Calculated properties

Q: What does HSE06 on r2SCAN geometries give for a Zn atom (neighbours O at 1.93, 1.98, 2.04 and 2.09 Å; nearest metal Ga at 2.81 Å; 4.63 Å from the defect) at an O vacancy (charge +1; the missing O was bonded to 2 Ga and 1 Zn; nearest metals Ga at 1.9 Å, Zn at 2.3 Å, Ga at 2.4 Å, Ga at 2.9 Å and Ga at 3.3 Å) in a-Ga-Zn-O (cation ratio Ga:Zn = 2:1) (remark: not checked against measurements; a learned potential made the glass; the isotropic part lacks core polarization; this form is never the stable one in HSE06)?
A: The isotropic ⁶⁷Zn hyperfine coupling constant is 9.7 MHz, the ⁶⁷Zn hyperfine principal value (smallest in magnitude) is 9.4 MHz, the principal ⁶⁷Zn HFCC (middle in magnitude) is 9.8 MHz and the largest-magnitude principal value of the ⁶⁷Zn hyperfine tensor is 10.0 MHz.

Task: estimate the r2SCAN+rVV10//rev-vdW-DF2 result for CH3C-covered Pt(111) (1.29 nm² of surface per periodic cell).
Answer: average formation energy per adsorbate with respect to CH4 and H2 gases, 9.3 adsorbates/nm² 1.80 eV, average formation energy per adsorbate with respect to CH4 and H2 gases, 10.1 adsorbates/nm² 1.94 eV and average formation energy per adsorbate with respect to CH4 and H2 gases, 10.9 adsorbates/nm² 2.08 eV

Task: estimate the PBE0-D3(BJ) result for the gas-phase reaction TaF4Cl → TaF4 + Cl.
Answer: bond dissociation enthalpy at 298 K 411.1 kJ/mol and entropy of reaction, ΔS_rxn (T = 298 K, P = 1 bar) 136 J/(mol K)

Q: What does r2SCAN on r2SCAN+rVV10 geometries give for a surface Al atom (bonded to 4 O, and to F of the adsorbate; 1.1 Å below the adsorbate-free surface's top heavy atom) beside reacted HF (split into F (on Al) and H (on O)) on OH-terminated amorphous Al2O3 (7.2 OH nm⁻²) (adsorbate coverage of 0.90 per nm²) (remark: one small patch, and a learned potential made the glass; the surface is metastable, as it has a lower form; other products may be lower)?
A: The Bader charge on Al in the ground state is 2.52 e and the Bader charge of Al with the core hole (hole charge included) is 2.98 e.

Task: estimate the RPBE ΔSCF on r2SCAN+rVV10 geometries result for an S atom (bonded to C, and to Si of the surface) of intact adsorbed COS on clean Si-Co-Si trilayer-terminated CoSi2(111) (adsorbate coverage of 0.91 per nm²) (remark: its lab check passed, but had no case like this; at best metastable, as a reacted form is lower).
Answer: binding energy Eb of the sulfur 2p3/2 level with respect to the Fermi energy after calibration to one experimental line 161.90 eV

Q: What does DFT-HSE06 give for Ge_In in ordered In0.75Al0.25As (P-43m) (ordered structure, atoms exchanged with the bulk elements) (remark: not checked against measurements)?
A: The formation energy with the Fermi level at midgap is 0.66 eV, the q minimizing the formation energy E_f(q) at EF = Eg/2 above the VBM is 1 e and the formation energy E_f of the defect with charge +1 for a Fermi level at the top of the valence band is 0.14 eV.

Task: estimate the transition-state theory on rev-vdW-DF2//r2SCAN+rVV10 result for the etch step (*Si)3Si(CH3) + HF(g) → (*Si)2SiF(CH3) + *SiH (HF breaking the Si-Si back bond) on Si(111), with one CH3 on each top Si atom (1.15 nm² cell) (remark: r2SCAN+rVV10 missed its lab check on barriers; a lower path may exist).
Answer: log10(r/s⁻¹) for barrier crossing per vacant site from the gas at 1 Torr and 25 °C -31.7, log10(r/s⁻¹) for barrier crossing per vacant site from the gas at 1 Torr and 250 °C -16.9, log10(r/s⁻¹) for barrier crossing per vacant site from the gas at 1 Torr and 600 °C -8.9 and log10 of the rate constant in s⁻¹ for passage from the adsorbed state through the TS at 25 °C -24.7

Q: What does BEEF-vdW on rescaled rev-vdW-DF2 geometries give for the atomic H adsorbate on the Cu(110) slab (H coverage 1.8 atoms/nm², lowest-energy site) (remark: the same calculation in rev-vdW-DF2 missed its lab check on pure metals)?
A: The hydrogen adsorption energy E_ads referenced to gas-phase 1/2 H2 (negative values are exothermic) is 0.11 eV.

Task: estimate the RPBE//r2SCAN+rVV10 result for the reaction Sb (second layer) + Ge (top layer) → Sb (top layer) + Ge (second layer) (direct exchange between the top two layers; the two bonded atoms swap places directly, with no adatom or vacancy to help) on clean Si(001)-(2×1) capped with a single atomic layer of Ge (cell cross-section 2.36 nm² parallel to the surface) (remark: not checked against measurements; its electronic state is in doubt).
Answer: activation energy 0.77 eV, reverse barrier 1.29 eV and maximum uphill energy along the reaction pathway, from any state to any later one 0.97 eV

Q: What does r2SCAN-D4//ωB97X-D3(BJ) give for GeF(OH)2⁻ formation by electron attachment to gas-phase GeF2(OH)2 with loss of a neutral fluorine atom (remark: not checked against measurements)?
A: The thermochemical threshold Eth(0 K) is 2.56 eV.

Q: What does optB88-vdW//rev-vdW-DF2 give for Cl ligand loss on Al/Ni-terminated NiAl(110) (Al(CH3CH(CH2)CH3)Cl2* → Al(CH3CH(CH2)CH3)Cl* + Cl*) (remark: the same calculation in rev-vdW-DF2 missed its lab check)?
A: The ETS − EIS, with the adsorbed reactant as initial state is 0.49 eV and the energy of the activated complex relative to the reactant in the gas phase is -1.37 eV.

Q: What does ωB97M-V//ωB97X-D3(BJ) give for gaseous TiMeF3 (name: trifluoro(methyl)titanium)?
A: The proportion of Ti 3d character in the extra electron's orbital in the optimised anion structure is 79 %, the proportion of F 2p character in the extra electron's orbital in the optimised anion structure is 9 %, the proportion of the additional electron's orbital in the relaxed negative ion not described by the free atoms' occupied shells is 9 % and the RMS radius of the excess-electron orbital in the relaxed anion is 1.1 Å.

Q: What does transition-state theory on rev-vdW-DF2//r2SCAN+rVV10 give for the reaction O-H* + MoCl5 → O-MoCl4* + HCl at a full inhibitor layer of acetylacetone (enol) (bound by Hacac + OH* → C5H7O2* + H2O; 2.0 per nm²), less one molecule per cell, on amorphous TiO2 surface with an OH density of 4.1 nm⁻² (surface cell area 1.46 nm², p = 10 Pa) (remark: not checked against measurements; one patch of a glass that a learned potential made; with estimated vibrations)?
A: The activation energy of the reaction from the adsorbed state, from the local Arrhenius slope at 400 °C is 0.20 eV, the log10 of the first-order rate constant for reaction of the adsorbed species, in s⁻¹, at 400 °C is 11.7, the log10 of the back-reaction rate constant in s⁻¹ at 400 °C is 11.8 and the base-10 logarithm of the reactive sticking coefficient, 400 °C is 0.0.

Task: estimate the HSE06 on r2SCAN geometries result for an O atom (bonded to 2 In and 2 Ga; 3.48 Å from the defect) at interstitial H (charge -1; as a hydroxyl; nearest metals Ga at 2.5 Å, In at 2.6 Å, Ga at 2.8 Å, In at 3.2 Å and In at 3.3 Å) in a-In-Ga-O (cation ratio In:Ga = 1:1) (remark: such values missed their lab check; a learned potential made the glass; metals trap two of the electrons, and in HSE06 such forms are almost never as stable as charge +1).
Answer: ¹⁷O QCC (C_Q) 2.10 MHz

Task: estimate the DFT-r2SCAN result for a Si dangling bond (backed by three Si, a centre of the Pb family) near the interface of Si4O5N2 on (001) silicon (0.9 Å into the Si from interface 1, total charge +1, reaction: among the atoms of Si-H + H in a bond of the channel, a step that breaks Si-H and Si-H and forms Si-Si and H-H) (remark: one path at one site in one model; the end is hardly a minimum; the end differs between HSE06 and r2SCAN; a lower spin state wasn't relaxed; the same calculation in HSE06 missed its lab check).
Answer: ΔE of the final state (reference: dangling bond alone at q = 0, free H2, one hole at the Si VBM) 0.76 eV

Task: estimate the transition-state theory on r2SCAN+rVV10 result for the reaction Ru(dmbd)(CO)3 → Ru(dmbd)(CO)2* + CO* (Ru(dmbd)(CO)3 = tricarbonyl(2,3-dimethylbutadiene)ruthenium) at a full inhibitor layer of ethanol (bound by EtOH → C2H5O* + ½ H2; 5.7 per nm²), less one molecule per cell, on pristine Ru(0001) (surface cell area 1.57 nm², p = 10 Pa) (remark: not checked against measurements; from a constrained structure, not a true saddle; the inhibitors move aside, over an unknown barrier; the rate leaves out the wait in a deeper state, so may be far too fast; the top may be a constrained point on the way into the layer; with estimated vibrations).
Answer: log10 of the net turnover frequency in s⁻¹ at 150 °C, neglecting competing reactions -11.7, log10 of the net turnover frequency in s⁻¹ at 250 °C, neglecting competing reactions -10.0 and log10 of the net turnover frequency in s⁻¹ at 350 °C, neglecting competing reactions -8.7